DFT results

DD-PBE0 on HSE06 geometries gives N incorporated on the O sublattice neighboring Si incorporated on the La sublattice in hexagonal La2O3 (space group P-3m1, #164) (charge +3, spin 1/2, on the O site with 4 La at a mean 2.39 Å, about C1 symmetry) a combined contribution of all lanthanum atoms to the net spin magnetisation of 0.01 electrons, a combined contribution of all nitrogen atoms to the net spin magnetisation of 0.64 electrons, a combined contribution of all oxygen atoms to the net spin magnetisation of 0.34 electrons and a combined contribution of all silicon atoms to the net spin magnetisation of 0.01 electrons.